r2SCAN+D3(BJ) predicts that monoclinic AgH₄C₂N₃Te₂ (P2₁/c, no. 14) has an average volume per atom of 15.6 Å3/atom.